First-principles data

Q: What does rev-vdW-DF2 give for HfSnS2Se2 in P-3m1 (-1% biaxial strain in the (0001) plane) (remark: without LO-TO splitting)?
A: The top zone-centre optical mode is 339 1/cm.

Q: What does mTASK give for cadmium pyrophosphate in C2/m, no. 12 (with the lattice vectors of Co$_2$P$_2$O$_7$)?
A: The theoretical electronic band gap is 5.73 eV.

Q: What does r²SCAN give for Ca$_3$CdF$_8$ in Pm$\bar{3}$m, no. 221?
A: The polycrystalline shear modulus in the Voigt-Reuss-Hill approximation is 41.85 GPa, the Young's modulus (Voigt–Reuss–Hill average) is 109.7 GPa, the highest zone-center phonon frequency of the computed cell is 403.4 1/cm, the mixing enthalpy with respect to Fm$\bar{3}$m CaF$_2$ and Fm$\bar{3}$m CdF$_2$ is 1.876 meV/atom, the ν$_{VRH}$ is 0.310 and the aggregate compressional wave velocity V$_P$ is 6.194 km s⁻¹.

Q: What does PBEsol give for Ti$_2$Mo$_2$Rh in I4/mmm, no. 139?
A: The bulk modulus B$_0$ is 218 GPa.

Task: estimate the r2SCAN+SOC result for ordered In$_{0.2}$Ga$_{0.2}$Al$_{0.6}$As in Imm2.
Answer: directionally averaged hole effective mass (harmonic mean) 0.207 mₑ

Task: estimate the GW (G₀W₀@r2SCAN) result for ScInAlN3 in P3m1 (+2% biaxial strain in the (0001) plane).
Answer: theoretical direct gap E$_g$,dir 3.364 eV

Task: estimate the OFR2 result for MnGaGe in Fmmm, no. 69.
Answer: density of states within about 0.4 eV of the Fermi energy 0.491 states/eV per atom and spin polarisation in the vicinity of the Fermi level 19.83 %

Q: What does PET-OMat-S (machine-learned potential) give for CdMoN$_2$ in P6$_3$mc, no. 186?
A: The polycrystalline shear modulus in the Voigt-Reuss-Hill approximation is 74.51 GPa, the Young's modulus (Voigt–Reuss–Hill average) is 195.0 GPa, the elastic stiffness constant C$_{11}$ is 330.6 GPa, the elastic stiffness constant C$_{12}$ is 148.0 GPa, the elastic stiffness constant C$_{13}$ is 69.35 GPa and the elastic stiffness constant C$_{33}$ is 304.9 GPa.